NiNa4O3 (C2/m)
functional: r²SCAN+U
maximum local magnetic moment: 1.63 μB
spontaneous magnetization: 0.00 T
energy advantage of parallel spin alignment over the best alternative arrangement: -4 meV per magnetic atom

Be2Pt2Mn (Immm)
functional: r2SCAN
maximum local magnetic moment: 4.07 μB
spontaneous magnetization: 0.00 T
Fermi-level spin polarization magnitude: 0.00 %
energy advantage of parallel spin alignment over the best alternative arrangement: -92 meV per magnetic atom

Nb3ScO6 (R-3)
functional: HSE06
maximum local magnetic moment: 0.15 μB
spontaneous magnetization: 0.00 T

ReTiO4 (P2/c)
functional: r²SCAN+rVV10
maximum local magnetic moment: 0.73 μB
spontaneous magnetization: 0.00 T
energy advantage of parallel spin alignment over the best alternative arrangement: -100 meV per magnetic atom